DFT results

r2SCAN gives La2RhPt3Sb4 in P-4m2 an average atomic basin volume of lanthanum from Bader analysis of 22.9 Å3, an average atomic basin volume of rhodium from Bader analysis of 21.0 Å3, an average atomic basin volume of platinum from Bader analysis of 24.5 Å3 and an average atomic basin volume of antimony from Bader analysis of 21.9 Å3. r2SCAN predicts that Pt8In2P in P4/mmm has an average atomic basin volume of platinum from Bader analysis of 17.3 Å3, an average atomic basin volume of indium from Bader analysis of 12.8 Å3 and an average atomic basin volume of phosphorus from Bader analysis of 10.9 Å3. r2SCAN+U+rVV10 predicts that C14H26Mo2N3NaO17 in P1 has an average atomic basin volume of sodium from Bader analysis of 8.4 Å3, an average atomic basin volume of molybdenum from Bader analysis of 10.1 Å3, an average atomic basin volume of carbon from Bader analysis of 6.5 Å3, an average atomic basin volume of oxygen from Bader analysis of 17.0 Å3, an average atomic basin volume of nitrogen from Bader analysis of 8.6 Å3 and an average atomic basin volume of hydrogen from Bader analysis of 4.4 Å3. r2SCAN gives Y4Ga12Al in Im-3m an average atomic basin volume of yttrium from Bader analysis of 15.9 Å3, an average atomic basin volume of gallium from Bader analysis of 20.7 Å3 and an average atomic basin volume of aluminum from Bader analysis of 12.5 Å3. r2SCAN predicts that Sr2EuTeO6 in P2_1/c has an average atomic basin volume of strontium from Bader analysis of 17.1 Å3, an average atomic basin volume of europium from Bader analysis of 16.8 Å3, an average atomic basin volume of tellurium from Bader analysis of 9.0 Å3 and an average atomic basin volume of oxygen from Bader analysis of 14.8 Å3. r2SCAN predicts that Y2IrAu in P4/mmm has an average atomic basin volume of yttrium from Bader analysis of 14.6 Å3, an average atomic basin volume of iridium from Bader analysis of 28.1 Å3 and an average atomic basin volume of gold from Bader analysis of 28.7 Å3. r2SCAN predicts that BaMg2O3 in Immm has an average atomic basin volume of barium from Bader analysis of 22.3 Å3, an average atomic basin volume of magnesium from Bader analysis of 4.8 Å3 and an average atomic basin volume of oxygen from Bader analysis of 15.8 Å3. r2SCAN gives La4N2S3 in Pnnm an average atomic basin volume of lanthanum from Bader analysis of 21.8 Å3, an average atomic basin volume of nitrogen from Bader analysis of 18.0 Å3 and an average atomic basin volume of sulfur from Bader analysis of 30.7 Å3.